Computed values

We ran PBEsol on a neutral N interstitial defect in Ta4Al3 (P6/mmm, no. 191) (periodic cell with 28 atoms) and found that its D(E) averaged from about 0.4 eV below to about 0.4 eV above EF is 0.662 states/eV per atom.
When neutral antisite Ir on the Ga sublattice (12-fold site) in ZrIrGa5 (P4/mmm, no. 123) (periodic cell with 28 atoms) is calculated with HSE06, the D(E) averaged from about 0.4 eV below to about 0.4 eV above EF is 0.235 states/eV per atom.